DFT results

Compound, Space group, Theory, Result
Mn3SiO4F2, "Pnma, orthorhombic", r2SCAN+U, number of electrons in occupied 3d states per Mn atom 5.2; occupied Mn 3d band center relative to the valence band maximum -2.29 eV; number of electrons in occupied 3p states per Si atom 0.9; occupied Si 3p band center relative to the valence band maximum -5.61 eV; number of electrons in occupied 2p states per O atom 5.2; occupied O 2p band center relative to the valence band maximum -4.16 eV
C30H10Eu4O26, P-1, r2SCAN+rVV10, mean Bader basin volume V_Bader of Eu 14.3 Å³; mean Bader basin volume V_Bader of H 4.6 Å³; mean Bader basin volume V_Bader of C 8.2 Å³; mean Bader basin volume V_Bader of O 14.6 Å³
Mn-Rh-Sn compound Mn3Rh4Sn, "I4/mmm, tetragonal", DFT (r2SCAN), volume per atom 14.6 A^3/atom
Y-Sc-Mg-Ga compound YSc2MgGa4, "R-3m, rhombohedral", DFT (r2SCAN), spectral width of the hyperbolic regime 0.00 eV; avg. Im ε_inter for λ from 800 to 2500 nm 37
SrPtAs2, P2/m, DFT (r2SCAN), volume-normalized absorption cross section of a small nanosphere in water (400–700 nm) 13 μm²/μm³; volume-normalized absorption cross section of a small nanosphere in water (700–1350 nm) 2.8 μm²/μm³
Ti3Ni4Ge2Si2, Immm, DFT (r2SCAN), number of electrons in occupied 3d states per Ti atom 3.0; DOS-weighted average of E − EF over occupied Ti 3d states -2.28 eV; number of electrons in occupied 3d states per Ni atom 8.9; DOS-weighted average of E − EF over occupied Ni 3d states -2.71 eV; number of electrons in occupied 4s states per Ge atom 1.4; DOS-weighted average of E − EF over occupied Ge 4s states -9.61 eV
Sr-Pd-Al compound SrPd2Al3, "Cmcm, orthorhombic", DFT (r2SCAN), number of electrons in occupied 4d states per Pd atom 9.3; DOS-weighted average of E − EF over occupied Pd 4d states -3.92 eV; number of electrons in occupied 3p states per Al atom 2.4; DOS-weighted average of E − EF over occupied Al 3p states -2.93 eV
Ta-V-Mo compound Ta2VMo6, "C2/m, monoclinic", DFT (r2SCAN), electric field gradient Vzz at Ta 1.68 ×10²¹ V/m²; asymmetry parameter η of the Ta EFG tensor 0.15; abs(CQ) for Ta 129 MHz; highest nuclear quadrupole resonance frequency of tantalum 27.6 MHz; electric field gradient Vzz at V -0.79 ×10²¹ V/m²; asymmetry parameter η of the V EFG tensor 0.37